{"compound": "amorphous InGaZnO4 cooled from the melt at 270 K/ps", "system": "H atom (neighbours Zn at 1.73 Å (which has 3 O), In at 2.06 Å (5 O), In at 2.29 Å (5 O); nearest O at 2.72 and 2.76 Å) at an O vacancy holding one H (charge -1; as H on metal; the missing O was bonded to 2 In and 2 Zn; nearest metals Zn at 1.8 Å, In at 2.1 Å, Zn at 2.1 Å, In at 2.4 Å and Ga at 3.3 Å)", "method": "DFT-r2SCAN", "remark": "such values missed their lab check, which had only other elements; a learned potential made the glass; it may ionize in a larger cell; metals trap two of the electrons, and in HSE06 such forms are almost never as stable as charge +1", "quadrupole coupling C_Q of ²H [MHz]": 0.038, "field-gradient asymmetry η": 0.71}